First-principles data

iridium ruthenium oxide (IrRuO4) (space group Cmmm), 1:1 superlattice by r²SCAN+D3(BJ) -> volume 10.4 A^3/atom
SrCa2NSb (space group P4/mmm) by mBEEF -> volume 25.1 A^3/atom
lithium potassium bismuth chloride (LiK2BiCl6) (space group R3) by r2SCAN -> ΔH_f -1.80 eV atom⁻¹
yttrium scandium indium nitride (YScIn2N4) (space group P-42m) by PBEsol -> average electron effective mass 0.24 m_e
platinum palladium silicide (PtPdSi4) (space group P4/mmm) by OFR2 -> theoretical E_g 0.00 eV
ordered P2Se0.5S0.5 (space group P-1) by r²SCAN+rVV10 -> ΔH_f -0.06 eV atom⁻¹
rubidium iridium sulfide (RbIrS2) (space group R-3m) by PBEsol -> harmonic mean of the directional hole effective masses 0.798 m_e, isotropic shear modulus μ (Hill approximation) 44.13 GPa, modulus of elasticity (Hill average) 111.3 GPa, stiffness matrix element C11 181.9 GPa, stiffness matrix element C12 53.13 GPa
ordered Ge0.375Si0.625 (space group R3m), uniaxial strain ε = +0.8% along [0001] by GFN1-xTB (tight binding) -> volume 22.9 A^3/atom
SbS2 (space group C2/m) by PET-OMat-S+D3(BJ) (machine-learned potential) (remark: without LO-TO splitting) -> ω_max(Γ) 471 cm⁻¹
cubic BaFeO3, -1.2% biaxial strain parallel to (111) by HISS -> theoretical E_g 0.00 eV
calcium cadmium oxide (Ca3CdO4) (space group Pmmm), -0.5% biaxial strain parallel to (001) by r²SCAN+D3(BJ)-ATM -> strain energy per atom 0.535 meV per atom, direction-averaged in-plane stress σ_ip (positive for tension) -1.286 GPa
27R-SiC (space group R3m) by HSE06 -> lattice constant a 3.073 Å, lattice constant c 67.88 Å, mass density 3.238 g/cm³, mean distance to the closest neighbouring atom 1.881 Å, shortest Si–neighbor distance in the first coordination shell 1.880 Å, longest Si–X distance (X = first-shell neighbor) 1.891 Å; vs observed: a = 3.073, c = 67.86 Å (27R), density = 3.21 g/cm³ (27R)
tetragonal PbTiO3 (space group P4mm), [100] axis strained by +2%, remaining dimensions unchanged by r2SCAN -> strain energy per atom 3.457 meV per atom, uniaxial normal stress (compression negative) 4.075 GPa
Bi3AsO4F4 (space group P1) by r²SCAN+D3(BJ) -> volume 16.9 A^3/atom
intermetallic TiPdCu2 (space group Pmmn), constrained to the TiPdAu2 lattice by HSE06 -> density of states N(E) averaged over approximately E_F ± 0.2 eV 0.537 states/eV per atom
intermetallic Ta3Nb2Au (space group P4/mmm) by PBEsol -> ΔH_f -0.04 eV atom⁻¹